Calculated properties

formula	space group	system	theory	E_form [eV atom⁻¹]	experimental value
Hf3BN2	P-3m1	-	DFT (r2SCAN)	-1.51	-
LiZn2GaSe4	I-42m	-	r2SCAN+rVV10	-0.93	-
K2Zn3O4	C2/c	-	DFT (r2SCAN)	-1.59	-
CaV4O8 (calcium vanadium oxide)	Cm	-	r2SCAN+U	-2.60	-
KMgAsO4	Pc	-	DFT (r2SCAN)	-2.12	-
Ga2TeSe4	I4/m	-	HSEsol	-0.51	-
CaSn4Te5 (calcium tin telluride)	I4/m	-	r2SCAN+rVV10	-0.59	-
Sc31IrAg32	Im-3m	-	DFT (r2SCAN)	-0.27	-
Y7CdZr8N16 (yttrium cadmium zirconium nitride)	P-1	-	DFT (r2SCAN)	-1.84	-
NdTe3	Cmcm	-	r2SCAN+rVV10	-1.17	-
rhombohedral PrAlO3	-	-	DFT (r2SCAN)	-3.58	-
YO (yttrium oxide)	R-3m	-	DFT (r2SCAN)	-3.14	-
YCu9Sn2	P4/mbm	-	DFT (r2SCAN)	-0.15	-
rock salt HfN	-	-	revTPSS	-1.83	formation enthalpy -369.3 kJ/mol (298 K)
B32AsN31	Imm2	-	HSE06+D3	-1.22	-
Ba8Sr8PbTi15O48	Imm2	-	r2SCANh	-3.34	-
MgO	F-43m	no spin	DFT (r2SCAN)	-2.82	MgO (periclase): formation enthalpy -143.81 kcal/mol (single crystal, 298.15 K, macrocrystal)
RbMo3S3	P63/m	-	DFT (PBEsol)	-0.86	-
Rb8Li8Mg7NiO16	Cm	-	DFT (r2SCAN)	-2.01	-
Hf12Zr4CN15	P-3m1	NM calculation	DFT (r2SCAN)	-1.87	-
ZnAl4As4Se	R3m	-	r2SCAN+rVV10	-0.65	-
K2CeTe3O12	R-3m	-	DFT (r2SCAN)	-1.69	-
perovskite GdGaO3	-	-	PBE0	-2.79	-
Ba2NiUO6	Fm-3m	-	DFT (r2SCAN)	-2.95	-
Ca2Ni3O8 (calcium nickel oxide)	C2/m	-	r2SCAN+U	-1.59	-
Ag16Cu8PdO4(PO4)7	P1	-	DFT (r2SCAN)	-1.11	-
YCuGe (yttrium copper germanide)	P6_3/mmc	-	DFT (r2SCAN)	-0.77	-
Rb2Se2O5	P1	-	r2SCAN+rVV10	-1.38	-
intermetallic Pt2In3	P-3m1	-	DFT (r2SCAN)	-0.60	-
ErNiIn	P-62m	-	DFT (r2SCAN)	-0.57	-
Cu4TeS3	P3m1	-	DFT (r2SCAN)	-0.21	-
HgAl2Se2	R-3m	-	vdW-DF3-opt2	-0.55	-